compound, system, functional, remark, "built-in voltage (top electron barrier minus bottom, at zero displacement field) [V]"
short-circuited Mo(110)/wurtzite Al0.67Sc0.33N(0001)/Mo(110) capacitor, "8 cation planes thick, ordered alloy with zigzag chains of the rarer cation, bcc Mo strained to fit the film, abrupt single-domain model, with Sc in place of all the outermost cations at its top interface", PBEsol on r²SCAN+rVV10 geometries, "not checked against measurements; carriers spilled into the film in r2SCAN+rVV10, so barriers and fields reflect a pinned band edge, not the interface; such voltages were far off in lab checks, mostly with the wrong sign", -0.28
"MFM capacitor at V = 0 (film: Pca21 Hf0.5Zr0.5O2 (001), both electrodes: TaN (111) with Ta termination)", "8 cation planes thick, ordered alloy, rock-salt TaN strained to fit the film, abrupt single-domain model, polarization counted from cubic fluorite, with 1 O removed for each outermost cation at its top interface", r²SCAN+rVV10, "not checked against measurements; an electrode reconstructed; such voltages were far off in lab checks, mostly with the wrong sign", -0.39
a shorted capacitor of polar (Pca21) Hf0.5Zr0.5O2 (111) between Rh(111) electrodes, "6 cation planes thick, ordered alloy, fcc Rh strained to fit the film, abrupt single-domain model, polarization counted from cubic fluorite, with 1/2 O removed and 1/2 N added for each outermost cation at its top interface", LDA on r²SCAN+rVV10 geometries, "not checked against measurements; such voltages were far off in lab checks, mostly with the wrong sign", -0.25
shorted capacitor of wurtzite Al0.67Sc0.33N (0001) on Mo(110) and under Ru(0001), "8 cation planes thick, ordered alloy with zigzag chains of the rarer cation, bcc Mo and hcp Ru strained to fit the film, abrupt single-domain model", TASK on r²SCAN+rVV10 geometries, "not checked against measurements; such voltages were far off in lab checks, mostly with the wrong sign", 0.42